Computed values

formula; case; theory; remark; vertical defect level above the valence band edge of amorphous InGa3Zn2O8, charge state +3 to +2 [eV]; Franck-Condon shift in the final state of the +3 → +2 charge transition [eV]; ΔQ = (Σ m_i ΔR_i²)^½ between charge states +3 and +2 [amu^½ Å]
N on O's site near the interface of amorphous Al2O3 on amorphous InGa3Zn2O8; 0.7 Å into the amorphous Al2O3 from interface 1, at a site bonded to 3 Al; hybrid DFT (HSE06); "one site in one model; a metastable level; the glass itself may hold the carrier; a lower electronic state wasn't relaxed; includes a wider rearrangement of the stack; its depth differs with its charge; this method missed its lab check; includes rebonding"; 3.12; 2.39; 11.9